First-principles data

sodium dihydrogen phosphide in C2/c, #15, (010) surface plane by r²SCAN+rVV10 -> ionization potential 4.45 eV
strontium metaborate in Pbcn, #60, (001) surface plane by r2SCAN meta-GGA -> ionization potential 6.18 eV
BaSiTeO6 in P312, #149, (2-1-12) surface plane by r2SCAN meta-GGA -> ionization potential 6.36 eV
BiTeSe in C2/m, (20-1) surface by r2SCAN meta-GGA -> ionization potential 5.15 eV
CaZn2F6 in P-31m, (10-11) surface by r²SCAN+rVV10 -> ionization potential 8.06 eV
magnesium orthovanadate in Cmce, #64, (130) surface plane by r2SCAN meta-GGA -> ionization potential 7.67 eV
LuScN2 in R-3m, #166, (10-14) surface plane by r2SCAN meta-GGA -> ionization potential 3.42 eV
barium dititanate in Pnma, #62, (100) surface plane by r2SCAN meta-GGA -> ionization potential 4.94 eV
antimony phosphate in P2_1/c, #14, (100) surface plane by r²SCAN+rVV10 -> ionization potential 6.62 eV
SbTe in P-3m1, #164, (0001) surface plane by r²SCAN+rVV10 -> ionization potential 4.49 eV
Ca2HgZnS4 in I-42m, #121, (101) surface plane by r2SCAN meta-GGA -> ionization potential 5.75 eV
CrSeCl in Pmmn, #59, (001) surface plane by r²SCAN+rVV10 -> ionization potential 6.48 eV
Cu2InGaS4 in I-42m, #121, (001) surface plane by r2SCAN meta-GGA -> ionization potential 4.96 eV
HgIn2GeAs4 in I-42m, #121, (102) surface plane by r²SCAN+rVV10 -> ionization potential 5.01 eV
ZnSc2O4 in Fd-3m, (100) surface by r2SCAN meta-GGA -> ionization potential 5.73 eV
MgHgZn2Se4 in I-42m, #121, (102) surface plane by r2SCAN meta-GGA -> ionization potential 6.00 eV
AlSiCN in P3m1, (11-20) surface by r2SCAN meta-GGA -> ionization potential 5.35 eV
Zn2AlO2N in Cmc2_1, #36, (100) surface plane by r2SCAN meta-GGA -> ionization potential 5.78 eV
RbMgBO3 in P2_13, #198, (110) surface plane by r2SCAN meta-GGA -> ionization potential 4.11 eV
BaFeO4 in I41/a, (112) surface by r2SCAN meta-GGA -> ionization potential 6.23 eV
KInO in C2/m, #12, (31-1) surface plane by r²SCAN+rVV10 -> ionization potential 3.03 eV
AgCdAlTe3 in Cc, #9, (010) surface plane by r2SCAN meta-GGA -> ionization potential 5.06 eV
CsErCdTe3 in Cmcm, #63, (010) surface plane by r2SCAN meta-GGA (remark: 4f levels left out) -> ionization potential 2.82 eV
L-LiTa3O8, (001) surface plane by r2SCAN meta-GGA -> ionization potential 8.93 eV
Tl4As2O7 in P-3m1, #164, (0001) surface plane by r²SCAN+rVV10 -> ionization potential 5.83 eV
Cs2AgAlCl6 in Fm-3m, (210) surface by r2SCAN meta-GGA -> ionization potential 6.23 eV
Ag2TcCl6 in R-3, #148, (0001) surface plane by r²SCAN+rVV10 -> ionization potential 7.05 eV
Mg2HgCdS4 in I-42m, #121, (102) surface plane by r2SCAN meta-GGA -> ionization potential 6.41 eV
Rb2Te5 in C2/m, (110) surface by r2SCAN meta-GGA -> ionization potential 3.79 eV
Li2Cd2O3 in C2/m, (201) surface by r2SCAN meta-GGA -> ionization potential 4.23 eV
CdIn2GeAs4 in I-42m, #121, (102) surface plane by r²SCAN+rVV10 -> ionization potential 5.08 eV
PbBi2Te4 in R-3m, #166, (0001) surface plane by r²SCAN+rVV10 -> ionization potential 5.66 eV